TlTiSe2 in R3m / r²SCAN+rVV10 / ρ 7.28 g/cc / cohesive energy per atom 4.20 eV atom⁻¹ / electronic density of states at the Fermi level N(E_F) 0.731 per eV per atom
Li5Cr3O8 in P1 / r²SCANh / band gap calculated with the r2SCANh hybrid functional 1.27 eV / offset of the lowest direct bandgap above the fundamental bandgap with the r2SCANh hybrid functional 0.06 eV
RuNb4N3H2 in P-6m2 / r2SCAN / E_form -0.89 eV atom⁻¹
LiSr2ReN4 in P21/m / r2SCAN / ρ 5.91 g/cc / cohesive energy per atom 5.01 eV atom⁻¹